Q: What does DD-r²SCAN give for Li_Zn–Fᵢ in IGZO (InGaZnO₄) (P2/m) (cation-ordered structure, lowest-energy configuration for each charge state) (remark: the supercell may bias an open shell's anisotropy; not checked against measurements)?
A: The rate of change of the formation energy with equibiaxial tensile strain in (001), charge -1, Fermi level at the top of the valence band is -238 meV/% and the strain derivative of the defect formation energy under uniaxial tension along [100], charge state -1, Fermi level at the VBM is -64 meV/%.

Task: estimate the DD-r²SCAN result for Hᵢ–Oᵢ in monoclinic hafnia (P2₁/c) (most stable geometry for each charge state) (remark: the pair may not be bound; the supercell may bias an open shell's anisotropy; not checked against measurements).
Answer: rate of change of the formation energy with equibiaxial tensile strain in (001), charge +2, Fermi level at the top of the valence band -81 meV/% and strain derivative of the defect formation energy under uniaxial tension along [100], charge state +2, Fermi level at the VBM 1 meV/%

Q: What does HSEsol give for F_O–V_Al in corundum (aluminum oxide) (most stable geometry for each charge state) (remark: the supercell may bias an open shell's anisotropy; not checked against measurements)?
A: The rate of change of formation energy with (001) in-plane biaxial tensile strain at charge 0 is -60 meV/%, the dE_f/dε for uniaxial stress ∥ [100] (ε > 0 in tension, q = 0, min. over orientations) is -39 meV/% and the strain derivative of the defect formation energy for uniaxial stress along [100] (tensile strain positive), charge state 0, maximum over defect orientations is -3 meV/%.

Task: estimate the DD-r²SCAN result for C on O's site next to N on O's site in monoclinic ZrO2 (P21/c) (in its lowest form at each charge) (remark: the supercell may bias an open shell's anisotropy; not checked against measurements).
Answer: rate of change of the formation energy with equibiaxial tensile strain in (001), charge +2, Fermi level at the top of the valence band -40 meV/% and strain derivative of the defect formation energy under uniaxial tension along [100], charge state +2, Fermi level at the VBM 15 meV/%

Task: estimate the hybrid DFT (HSE06) result for the point defect Nᵢ in α-quartz silica (most stable geometry for each charge state) (remark: the supercell may bias an open shell's anisotropy; not checked against measurements).
Answer: rate of change of formation energy with (001) in-plane biaxial tensile strain at charge 0 -43 meV/%, dE_f/dε for uniaxial stress ∥ [100] (ε > 0 in tension, q = 0, min. over orientations) -35 meV/% and strain derivative of the defect formation energy for uniaxial stress along [100] (tensile strain positive), charge state 0, maximum over defect orientations -5 meV/%

Task: estimate the DFT (r2SCAN) result for Ge_Ga–Oᵢ in beta-gallium(III) oxide (C2/m) (most stable geometry for each charge state) (remark: the pair may not be bound; the supercell may bias an open shell's anisotropy; not checked against measurements).
Answer: rate of change of the formation energy with equibiaxial tensile strain in (001), charge +2, Fermi level at the top of the valence band -127 meV/% and strain derivative of the defect formation energy under uniaxial tension along [100], charge state +2, Fermi level at the VBM -13 meV/%

Task: estimate the hybrid DFT (HSE06) result for a vacancy of N in β-Si3N4 (P63/m) (in its lowest form at each charge) (remark: the supercell may bias an open shell's anisotropy; not checked against measurements).
Answer: rate of change of formation energy with (001) in-plane biaxial tensile strain at charge 0 52 meV/%, dE_f/dε for uniaxial stress ∥ [100] (ε > 0 in tension, q = 0, min. over orientations) -45 meV/% and strain derivative of the defect formation energy for uniaxial stress along [100] (tensile strain positive), charge state 0, maximum over defect orientations 125 meV/%

Q: What does hybrid DFT (HSE06) give for the point defect Na_Mg in B1 magnesium oxide (most stable geometry for each charge state) (remark: the supercell may bias an open shell's anisotropy; not checked against measurements)?
A: The rate of change of formation energy with (001) in-plane biaxial tensile strain at charge 0 is -82 meV/%, the dE_f/dε for uniaxial stress ∥ [110] (ε > 0 in tension, q = 0, min. over orientations) is -47 meV/% and the strain derivative of the defect formation energy for uniaxial stress along [110] (tensile strain positive), charge state 0, maximum over defect orientations is -31 meV/%.

Task: estimate the hybrid DFT (HSE06) result for C_O–F_O in ordered Hf₀.₅Zr₀.₅O₂ (Pc) (chemically ordered alloy, most stable configuration at every charge state) (remark: the supercell may bias an open shell's anisotropy; not checked against measurements).
Answer: rate of change of the formation energy with equibiaxial tensile strain in (001), charge -2, Fermi level at the top of the valence band -124 meV/% and strain derivative of the defect formation energy under uniaxial tension along [100], charge state -2, Fermi level at the VBM 30 meV/%